DFT results

Compound	Symmetry	Case	Theory	Result	measured
platinum boride (PtB)	P63/mmc	-	r²SCAN	theoretical density 14.13 g/cc; E_coh 6.08 eV/atom; density of states at the Fermi level 0.069 per eV per atom	PtB (hexagonal, P63/mmc): density 17.25 g/cm³ (theoretical density from lattice)
Hf-Nb-Mo compound HfNbMo4	P4/mmm	-	r²SCAN	volume per atom 16.8 Å^3/atom	-
PbCN2	Pnma	-	r²SCAN+rVV10	frequency of the lowest Γ-point optical mode 16 cm^-1; max. Gamma-point phonon frequency (incl. LO/TO splitting) 2164 cm^-1	-
Ca2PdIn	Fm-3m	-	r²SCAN	theoretical density 5.03 g/cc; energy above the convex hull of competing phases 141 meV atom⁻¹; E_coh 3.19 eV/atom; density of states at the Fermi level 0.57 per eV per atom	-
YAgS2	R-3m	-	r²SCAN	ΔEf -1.53 eV/atom	-
vacancy-ordered double perovskite Rb2HfBr6	-	-	r²SCAN+rVV10	conduction-band effective mass 1.65 m₀	-
AgGaTeSe	Cc	-	DD-RSH-CAM with spin-orbit coupling	calculated DD-RSH-CAM minimum direct gap minus fundamental gap 0.00 eV	-
CrSBr	Pmmn	start: r²SCAN	DFT (r²SCAN)	r²SCAN bandgap before the G₀W₀ correction 1.01 eV	-